Computed values

crystal & space group & lab value & functional & result \\
\hline
CdAs₂ & I4₁22, tetragonal & density 5.8 g/cm³ (tetragonal) & r²SCAN+rVV10 & density ρ 5.83 g/cm^3; cohesive energy 2.62 eV/atom \\
Th₂PaPt₄ & I4̄2d, tetragonal & - & DFT-PBE & cell volume per atom 23.3 Å^3/atom \\
LaGeSbO₆ & P312, trigonal & - & DFT (r2SCAN) & heat of formation -2.36 eV/atom \\
CuC₄N₃ & P2₁, monoclinic & - & r²SCAN+D4 & frequency of the lowest-lying optic mode at the zone centre 37 1/cm; highest Γ-point phonon frequency including LO–TO splitting 2280 1/cm \\